{"compound": "ordered Hf0.5Ti0.5Se1.25S0.75", "space_group": "No. 1", "method": "HSE06", "remark": "doubtful: it includes the strain energy of another functional's geometry", "mixing energy relative to HfTiS4 and HfTiSe4 in the C2/c structure [meV/atom]": 2.604}
{"compound": "V2WNbGe2", "space_group": "No. 99", "method": "HSE06", "volume per atom [Å^3/atom]": 14.7}
{"compound": "NaTe", "space_group": "No. 12", "method": "rMGGAC", "calculated energy band gap [eV]": 1.08}
{"compound": "Hf4Ti4BiAsSb2", "space_group": "Amm2", "method": "optB86b-vdW", "remark": "doubtful: it includes the strain energy of another functional's geometry", "formation energy per atom [eV/atom]": -0.49}